We ran SevenNet-0 (machine-learned potential) on TaVN2 in P31m (remark: without LO-TO splitting) and found that its highest Γ-point phonon frequency is 594 cm^-1.
We ran r²SCAN+rVV10 on trigonal GeZr<sub>2</sub>S<sub>3</sub>Se<sub>3</sub> in #156 ((10-10) in-plane biaxial strain of -0.75%) (remark: without LO-TO splitting) and found that its highest Γ-point phonon frequency is 345 cm^-1.
When 1T-tantalum diselenide (-1% uniaxial deformation along [1-100]) is calculated with HSE06+D3(BJ) (remark: without LO-TO splitting), the highest Γ-point phonon frequency is 290 cm^-1.
We ran PBEsol on NaCd2AlS4 in I-42m (on the lattice of AgCd2AlS4) (remark: without LO-TO splitting) and found that its highest Γ-point phonon frequency is 446 cm^-1.